Calculated properties

According to r²SCAN, CsAgSiF6 (P312) has a V/N of 19.0 Å^3/atom.